DFT results

compound	space group	method	colour CIELAB (L*)	colour CIELAB (a*)	colour CIELAB (b*)	colour CIELAB (C*)
tetragonal CaAu3Ga4	P4/mmm, #123	r2SCAN meta-GGA	84	1	0.00	1